Simulation summary

When the formation of NH2* and H* from NH3* on the Ru(0001) slab with Cp preadsorbed at a surface density of 1.3 nm⁻² (in-plane cell area 1.59 nm²) is calculated with rev-vdW-DF2 (remark: this method missed its lab check on clean surfaces' barriers; the clean surface's cell may differ in width), the difference in gas-referenced transition-state energy between the covered and clean surfaces (covered − clean) is 0.12 eV.
When the reaction Rh(C2H4)2(acac)* → Rh(CH3C(O)CHC(CH2)O)(C2H4)2* + H* on Rh(111) precovered with 23.5 B per nm² (1.57 nm² cell, acac: acetylacetonate) is calculated with optB88-vdW//rev-vdW-DF2 (remark: the same calculation in rev-vdW-DF2 missed its lab check on clean surfaces' barriers; the layer has a lower arrangement that the search missed; the search may have missed a lower arrangement of the layer; it binds differently on the clean surface; the clean surface's cell may differ in width), the difference in gas-referenced transition-state energy between the covered and clean surfaces (covered − clean) is 1.20 eV.
When the reaction HI* → H* + I* on Si-terminated tetragonal MoSi2(112) precovered with 14.5 O per nm² (1.24 nm² cell) is calculated with optB88-vdW//rev-vdW-DF2 (remark: the same calculation in rev-vdW-DF2 missed its lab check on clean surfaces' barriers; the layer has a lower arrangement that the search missed; the surface itself rearranges; may include a further rebuilding of the surface; the clean surface's value is doubtful), the difference in gas-referenced transition-state energy between the covered and clean surfaces (covered − clean) is -0.36 eV.
When the formation of CH3O* and H* from CH3OH* on the Mo(110) slab with Cp preadsorbed at a surface density of 2.3 nm⁻² (in-plane cell area 1.75 nm²) is calculated with RPBE//rev-vdW-DF2 (remark: the barrier may be too high, as the path starts above the reactants' lowest state; the clean surface's cell may differ in width), the difference in gas-referenced transition-state energy between the covered and clean surfaces (covered − clean) is 0.43 eV.
When the reaction H2* → 2 H* on Si-terminated CoSi2(111) precovered with 8.1 Cl per nm² (in-plane cell area 1.12 nm²) is calculated with r²SCAN+rVV10//rev-vdW-DF2 (remark: the same calculation in rev-vdW-DF2 missed its lab check on clean surfaces' barriers; the surface itself rearranges; the clean surface was searched harder than the layer; DFT didn't follow the whole path; the clean surface's value is doubtful), the difference in gas-referenced transition-state energy between the covered and clean surfaces (covered − clean) is 0.66 eV.
We ran optB88-vdW//rev-vdW-DF2 on the reaction Ni(iPr-amd)2* → Ni(CH3CH(CH2)NC(CH3)NCH(CH3)CH3)(iPr-amd)* + H* on Al/Ni-terminated NiAl(110) precovered with 8.5 H per nm² (1.64 nm² cell, iPr-amd: N,N'-diisopropylacetamidinate) (remark: the same calculation in rev-vdW-DF2 missed its lab check on clean surfaces' barriers; the clean surface was searched harder than the layer; it binds differently on the clean surface) and found that its difference in gas-referenced transition-state energy between the covered and clean surfaces (covered − clean) is 1.16 eV.
We ran rev-vdW-DF2 on the reaction Ir(MeCp)(chd)* → Ir(cyclo[CH2CHCHCHCHCH])(MeCp)* + H* on Ir(111) precovered with 1.2 (MeCp) per nm² (1.61 nm² cell, chd: 1,3-cyclohexadiene) (remark: this method missed its lab check on clean surfaces' barriers; it binds differently on the clean surface) and found that its difference in gas-referenced transition-state energy between the covered and clean surfaces (covered − clean) is 0.32 eV.
We ran RPBE//rev-vdW-DF2 on the reaction SiH2Cl2* → SiH2Cl* + Cl* on Ni/Si-terminated NiSi(111) precovered with 1.9 acac per nm² (1.54 nm² cell, acac: acetylacetonate) (remark: it binds differently on the clean surface; the clean surface's cell may differ in width; the clean surface's value is doubtful) and found that its difference in gas-referenced transition-state energy between the covered and clean surfaces (covered − clean) is 0.01 eV.
When the reaction HBr* → Br* + H* on Si-terminated C54-TiSi2(111) precovered with 8.8 Br per nm² (1.36 nm² cell) is calculated with RPBE//rev-vdW-DF2 (remark: the layer has a lower arrangement that the search missed; the surface itself rearranges; the layer rearranges into a higher form than its reference, and a lower one may exist; the search may have missed a lower arrangement of the layer; may include a further rebuilding of the surface; the layer is metastable; the clean surface's value is doubtful), the difference in gas-referenced transition-state energy between the covered and clean surfaces (covered − clean) is 1.22 eV.
We ran optB88-vdW//rev-vdW-DF2 on the reaction H2* → 2 H* on Al/Sc-terminated Al3Sc(111) precovered with 13.8 N per nm² (in-plane cell area 1.16 nm²) (remark: the same calculation in rev-vdW-DF2 missed its lab check on clean surfaces' barriers; the surface itself rearranges; counts from the reactant's rearranged layer; the layer is metastable; it binds differently on the clean surface) and found that its difference in gas-referenced transition-state energy between the covered and clean surfaces (covered − clean) is 0.48 eV.
We ran r²SCAN+rVV10//rev-vdW-DF2 on the reaction Al(CH3)3* → Al(CH3)2* + CH3* on Al-terminated θ-CuAl2(001) precovered with 8.2 Cl per nm² (1.46 nm² cell) (remark: the same calculation in rev-vdW-DF2 missed its lab check on clean surfaces' barriers; the surface itself rearranges; the layer rearranges into a higher form than its reference, and a lower one may exist; it binds differently on the clean surface) and found that its difference in gas-referenced transition-state energy between the covered and clean surfaces (covered − clean) is 1.13 eV.